Computed values

| formula | case | functional | remark | result |
|---|---|---|---|---|
| 5-layer stack of MoS2 in AbA CaC AbA BaB AbA stacking | atomic planes listed from the bottom, A/B/C for anions and a/b/c for cations | r2SCAN+rVV10 | not checked against measurements | V_5 − V_4 (mean electrostatic potential at each layer's atoms, layers numbered from the bottom) -7.5 mV; 2D electron density gained by layer 5 from layer 4 beneath it 0.07 ×10¹² cm⁻² |
| 5-layer stack of WSe2 in AbA CaC BcB CbC BaB stacking | atomic planes listed from the bottom, A/B/C for anions and a/b/c for cations | r2SCAN+rVV10 | not checked against measurements | V_5 − V_4 (mean electrostatic potential at each layer's atoms, layers numbered from the bottom) -53.9 mV; 2D electron density gained by layer 5 from layer 4 beneath it 1.49 ×10¹² cm⁻² |
| 5-layer stack of WS2 in AbA BcB CaC AcA CbC stacking | atomic planes listed from the bottom, A/B/C for anions and a/b/c for cations | r2SCAN+rVV10 | not checked against measurements | V_5 − V_4 (mean electrostatic potential at each layer's atoms, layers numbered from the bottom) -60.3 mV; 2D electron density gained by layer 5 from layer 4 beneath it 1.70 ×10¹² cm⁻² |
| 6-layer stack of H-MoTe2 in AbA BcB AbA BcB AbA BcB stacking | atomic planes listed from the bottom, A/B/C for anions and a/b/c for cations | r2SCAN+rVV10 | not checked against measurements | V_5 − V_4 (mean electrostatic potential at each layer's atoms, layers numbered from the bottom) 47.9 mV; 2D electron density gained by layer 5 from layer 4 beneath it -1.60 ×10¹² cm⁻²; V_6 − V_5 (mean electrostatic potential at each layer's atoms, layers numbered from the bottom) -55.1 mV; 2D electron density gained by layer 6 from layer 5 beneath it 1.64 ×10¹² cm⁻² |
| a 5-layer stack of BN in Ab Bc Ca Ac Cb stacking | sites lettered from the bottom, anions in capitals | r2SCAN+rVV10 | not checked against measurements | V_5 − V_4 (mean electrostatic potential at each layer's atoms, layers numbered from the bottom) 91.1 mV; 2D electron density gained by layer 5 from layer 4 beneath it -2.96 ×10¹² cm⁻² |